First-principles data

| compound | case | functional | remark | ΔBE(Ga 2p) relative to the Ga mean in the defect-free film [eV] |
|---|---|---|---|---|
| amorphous InGaZnO4 cooled from the melt at 3 K/ps | Ga atom (neighbours O at 1.87, 1.89 and 1.91 Å; H at 1.56 Å; nearest metal In at 2.91 Å; 1.53 Å from the defect) at an O vacancy holding one H (charge +1; as H on metal; the missing O was bonded to 1 Ga and 2 Zn; nearest metals Ga at 1.5 Å, Zn at 2.0 Å, Zn at 2.6 Å, Ga at 2.9 Å and Ga at 2.9 Å) | HSE06 ΔSCF on r2SCAN geometries | not checked against measurements; a learned potential made the glass; includes a lasting rearrangement of the glass; without the cell's charged background, about 0.2 eV higher per unit of positive charge | 0.05 |